Computed values

transition-state theory on rev-vdW-DF2//r2SCAN+rVV10 predicts that the reaction Ru(chd)(CO)3 → C9H7O3Ru* + H* (by C-H scission, with the H going to the surface's N; Ru(chd)(CO)3 = tricarbonyl(1,3-cyclohexadiene)ruthenium) on pristine TiN(100) (at a gas pressure of 10 Pa, in a 1.16 nm² simulation cell) (remark: this method missed its lab check on sticking probabilities; the product can fall back, so it assumes a further step that takes 1 s; with estimated vibrations) has a log10 of the net rate per site in s⁻¹, ignoring competing reactions (150 °C) of -15.0, a log10 of the net rate per site in s⁻¹, ignoring competing reactions (250 °C) of -15.1, a log10 of the net rate per site in s⁻¹, ignoring competing reactions (350 °C) of -15.1 and a log10 of the net rate per site in s⁻¹, ignoring competing reactions (450 °C) of -15.1.

transition-state theory on optB88-vdW//r2SCAN+rVV10 gives the reaction Hf(NMe2)4 → Hf(NMe2)3* + NMe2* (Hf(NMe2)4 = tetrakis(dimethylamido)hafnium) at a full inhibitor layer of 1-octanethiol (bound by OctSH → C8H17S* + ½ H2; 6.1 per nm²), less one molecule per cell, on clean (111) facet of Cu (at a gas pressure of 10 Pa, in a 1.48 nm² simulation cell) (remark: not checked against measurements; a surface atom is drawn up, over an unknown barrier; from a constrained structure, not a true saddle; the final products' energy is unknown; the inhibitors move aside, over an unknown barrier; with estimated vibrations) a log10 of the net rate per site in s⁻¹, ignoring competing reactions (150 °C) of -79.9, a log10 of the net rate per site in s⁻¹, ignoring competing reactions (250 °C) of -65.7 and a log10 of the net rate per site in s⁻¹, ignoring competing reactions (350 °C) of -56.0.

transition-state theory on r2SCAN+rVV10 predicts that the reaction C3H7O* + H* → iPrOH at a full inhibitor layer of isopropanol (bound by iPrOH + OH* → C3H7O* + H2O; 5.0 per nm²) on amorphous HfO2 surface with an OH density of 6.7 nm⁻² (1.19 nm² supercell) (remark: this method missed its lab check on layers' densities and losses; one patch of a glass that a learned potential made; the loss may only thin the layer) has a log10 of the net rate per site in s⁻¹, ignoring competing reactions (150 °C) of 4.9, a log10 of the net rate per site in s⁻¹, ignoring competing reactions (250 °C) of 7.5, a log10 of the net rate per site in s⁻¹, ignoring competing reactions (350 °C) of 9.0 and a log10 of the net rate per site in s⁻¹, ignoring competing reactions (450 °C) of 9.9.

transition-state theory on r2SCAN+rVV10 predicts that the reaction PH2(tBu) → C4H10P* + H* (by P-H scission, with the H going to the surface's O, opening one of the surface's Si-O bonds; PH2(tBu) = (tert-butyl)phosphine) on dried amorphous SiO2, with strained, exposed Si and 1.4 free OH per nm² (1.45 nm² cell, gas at 10 Pa) (remark: this method missed its lab check on sticking probabilities; one patch of a glass that a learned potential made; the product can fall back, so it assumes a further step that takes 1 s; the slab has a lower form) has a log10 of the net rate per site in s⁻¹, ignoring competing reactions (150 °C) of 0.7, a log10 of the net rate per site in s⁻¹, ignoring competing reactions (250 °C) of -1.4, a log10 of the net rate per site in s⁻¹, ignoring competing reactions (350 °C) of -3.3 and a log10 of the net rate per site in s⁻¹, ignoring competing reactions (450 °C) of -4.6.

transition-state theory on rev-vdW-DF2//r2SCAN+rVV10 predicts that the reaction C2H5O* + H2O → EtOH + OH* at a full inhibitor layer of ethanol (bound by EtOH + OH* → C2H5O* + H2O; 4.1 per nm²) on amorphous TiO2 with 4.1 OH per nm² (1.46 nm² cell, gas at 10 Pa) (remark: r2SCAN+rVV10 missed its lab check on layers' densities and losses; one patch of a glass that a learned potential made; the loss may only thin the layer) has a log10 of the net rate per site in s⁻¹, ignoring competing reactions (150 °C) of -0.1, a log10 of the net rate per site in s⁻¹, ignoring competing reactions (250 °C) of 0.0, a log10 of the net rate per site in s⁻¹, ignoring competing reactions (350 °C) of 0.1 and a log10 of the net rate per site in s⁻¹, ignoring competing reactions (450 °C) of 0.2.

transition-state theory on HSE06-D3(BJ)//r2SCAN+rVV10 gives the reaction O-H* + RuCp2 → O-Ru(C5H5)* + CpH (RuCp2 = bis(cyclopentadienyl)ruthenium) on amorphous Ta2O5 surface with an OH density of 4.7 nm⁻² (at a gas pressure of 10 Pa, in a 1.27 nm² simulation cell) (remark: r2SCAN+rVV10 missed its lab check on sticking probabilities; one patch of a glass that a learned potential made; the slab has a lower form) a log10 of the net rate per site in s⁻¹, ignoring competing reactions (150 °C) of -11.3, a log10 of the net rate per site in s⁻¹, ignoring competing reactions (250 °C) of -6.9, a log10 of the net rate per site in s⁻¹, ignoring competing reactions (350 °C) of -5.0 and a log10 of the net rate per site in s⁻¹, ignoring competing reactions (450 °C) of -3.8.

transition-state theory on rev-vdW-DF2//r2SCAN+rVV10 gives the reaction B2H6 → B2H5* + H* on adsorbate-free Si0.5Ge0.5(100) with p(2×2) dimer buckling (at a gas pressure of 10 Pa, in a 1.22 nm² simulation cell) (remark: this method missed its lab check on sticking probabilities; a by-product's leaving isn't counted; a lower path may exist; one random arrangement of the alloy; other bonds change too; the product can fall back, so it assumes a further step that takes 1 s) a log10 of the net rate per site in s⁻¹, ignoring competing reactions (150 °C) of 1.2, a log10 of the net rate per site in s⁻¹, ignoring competing reactions (250 °C) of -1.1, a log10 of the net rate per site in s⁻¹, ignoring competing reactions (350 °C) of -2.8 and a log10 of the net rate per site in s⁻¹, ignoring competing reactions (450 °C) of -3.9.

transition-state theory on ωB97M-V//r2SCAN+rVV10 predicts that the reaction N-H* + Si3H8 → N-SiH(SiH3)2* + H2 on amorphous Si3N4 with surface densities of 4.3 NH2 and 4.3 NH per nm² (at a gas pressure of 10 Pa, in a 1.16 nm² simulation cell) (remark: r2SCAN+rVV10 missed its lab check on sticking probabilities; a higher saddle may lie on the way; a lower path may exist; its edge-sharing tetrahedra may be unusually reactive; one patch of a glass that a learned potential made; the slab has a lower form; with estimated vibrations) has a log10 of the net rate per site in s⁻¹, ignoring competing reactions (150 °C) of -12.9, a log10 of the net rate per site in s⁻¹, ignoring competing reactions (250 °C) of -10.8, a log10 of the net rate per site in s⁻¹, ignoring competing reactions (350 °C) of -9.4 and a log10 of the net rate per site in s⁻¹, ignoring competing reactions (450 °C) of -8.3.

transition-state theory on optB88-vdW//r2SCAN+rVV10 gives the reaction [C3H7O]* + MoCl5 → Cl* + [C3H7O]MoCl4 at a full inhibitor layer of isopropanol (bound by iPrOH + OH* → C3H7O* + H2O; 3.6 per nm²), less one molecule per cell, on amorphous Al2O3 surface with an OH density of 7.2 nm⁻² (at a gas pressure of 10 Pa, in a 1.11 nm² simulation cell) (remark: not checked against measurements; an unconfirmed saddle; one patch of a glass that a learned potential made; the slab has a lower form; with estimated vibrations) a log10 of the net rate per site in s⁻¹, ignoring competing reactions (250 °C) of 4.1, a log10 of the net rate per site in s⁻¹, ignoring competing reactions (400 °C) of 3.6 and a log10 of the net rate per site in s⁻¹, ignoring competing reactions (550 °C) of 2.7.

transition-state theory on optB88-vdW//r2SCAN+rVV10 predicts that the reaction [C3H7O]* + Hf(NMe2)4 → NMe2* + [C3H7O]Hf(NMe2)3 (Hf(NMe2)4 = tetrakis(dimethylamido)hafnium) at a full inhibitor layer of isopropanol (bound by iPrOH → C3H7O* + ½ H2; 4.0 per nm²) on clean (110) facet of W (at a gas pressure of 10 Pa, in a 1.48 nm² simulation cell) (remark: not checked against measurements; a structure isn't fully relaxed; from a constrained structure, not a true saddle; includes a rearrangement of the surface; the final products' energy is unknown; the top may be a constrained point on the way into the layer; with estimated vibrations) has a log10 of the net rate per site in s⁻¹, ignoring competing reactions (150 °C) of -24.9, a log10 of the net rate per site in s⁻¹, ignoring competing reactions (250 °C) of -21.4 and a log10 of the net rate per site in s⁻¹, ignoring competing reactions (350 °C) of -19.1.

transition-state theory on rev-vdW-DF2//r2SCAN+rVV10 gives the reaction [C5H4N]* + MoO2Cl2 → Cl* + [C5H4N]MoO2Cl* at a full inhibitor layer of pyridine (bound by pyridine → C5H4N* + H*; 3.8 per nm²) on clean (001) surface of C54-TiSi2 (at a gas pressure of 10 Pa, in a 1.57 nm² simulation cell) (remark: not checked against measurements; from a constrained structure, not a true saddle; the adsorbed precursor is ionized, so this holds only at about one per cell; the product can fall back, so it assumes a further step that takes 1 s; the slab has a lower form; with estimated vibrations) a log10 of the net rate per site in s⁻¹, ignoring competing reactions (250 °C) of -14.0, a log10 of the net rate per site in s⁻¹, ignoring competing reactions (400 °C) of -14.0 and a log10 of the net rate per site in s⁻¹, ignoring competing reactions (550 °C) of -14.0.

transition-state theory on HSE06-D3(BJ)//r2SCAN+rVV10 gives the reaction [C6H5N]H* + Hf(NMe2)4 → [C6H5N]Hf(NMe2)3* + HNMe2 (Hf(NMe2)4 = tetrakis(dimethylamido)hafnium) at a full inhibitor layer of aniline (bound by aniline + OH* → C6H6N* + H2O; 2.7 per nm²), less one molecule per cell, on a-MoO3 with 4.1 OH/nm² (Mo native oxide model) (at a gas pressure of 10 Pa, in a 1.46 nm² simulation cell) (remark: not checked against measurements; a higher saddle may lie on the way; a structure isn't fully relaxed; from a constrained structure, not a true saddle; its electronic state is in doubt; one patch of a glass that a learned potential made; with estimated vibrations) a log10 of the net rate per site in s⁻¹, ignoring competing reactions (150 °C) of -0.4, a log10 of the net rate per site in s⁻¹, ignoring competing reactions (250 °C) of 2.1 and a log10 of the net rate per site in s⁻¹, ignoring competing reactions (350 °C) of 2.1.